First-principles data

An O atom (bonded to 1 In and 2 Zn; to 2 In and 2 Zn without the defect; 1.92 Å from the defect) at an O vacancy holding one H (charge +1; as H on metal; the missing O was bonded to 1 In, 1 Ga and 1 Zn; nearest metals In at 2.1 Å, Zn at 2.4 Å, Ga at 3.3 Å, In at 3.5 Å and Zn at 3.7 Å) in a-InGaZnO4 at a low density of 5.24 g/cm³ was studied in r²SCAN (remark: such values missed their lab check; a learned potential made the glass; includes a lasting rearrangement of the glass; the sign means little, as η is near 1), where its nuclear quadrupole coupling constant C_Q of ¹⁷O equals 5.59 MHz and its electric field gradient asymmetry parameter equals 0.98.